{"formula": "ordered Ge0.75Si0.25", "sg": "Pmc2_1", "case": "neutral silicon-site vacancy (V_Si), in the germanium-rich limit, using a cell of 32 atoms", "xc": "GGA-PBEsol", "energy of formation [eV]": 2.35}
{"formula": "CuAl2-type Ta2Ni", "case": "substitutional platinum on the nickel site (Pt_Ni), 1 out of 8", "xc": "GGA-PBEsol", "DOS near EF (about ±0.4 eV) [states/eV per atom]": 0.888}